Simulation summary

Calculations on BiMnS5Sr2 (Cmc21) with r²SCAN yield an occupied S 3p band center relative to the valence band maximum of -2.28 eV.
With r²SCAN+rVV10, we obtain for F2LiMn3S4 (P-3m1) a DOS at the Fermi level of 0.23 per eV per atom.
With r²SCAN, we obtain for V2Ni5Ir2 (P-1) a (ρλ)_max (worst transport axis) of 17.2 ×10⁻¹⁶ Ω m².
Calculations on CoFeGe2O6 (C2/c) with r²SCAN+U yield a Bader volume averaged over Co sites of 9.4 Å^3, a Bader volume averaged over Fe sites of 9.2 Å^3, a Bader volume averaged over Ge sites of 7.9 Å^3 and a Bader volume averaged over O sites of 13.0 Å^3.